monoclinic zirconium(IV) oxide (P2_1/c, no. 14), yttrium on the zirconium site (YZr), charge +1, spin 1, about C1 symmetry, nucleus: O with 2 Zr at 2.01 to 2.14 Å and 1 Y at 2.17 Å, 2.83 Å from the atom with the most spin; HSE06 (remark: a lower, rearranged state exists); PAW-sphere p spin population of the atom: 0.033 electrons
alpha-aluminum(III) oxide (R-3c, no. 167), iridium at an interstitial site (Ir(i)), charge -2, spin 1/2, about C1 symmetry, nucleus: O with 4 Al at 1.81 to 2.14 Å, 4.48 Å from the atom with the most spin; HSE06 (remark: a lower, rearranged state exists); PAW-sphere p spin population of the atom: 0.009 electrons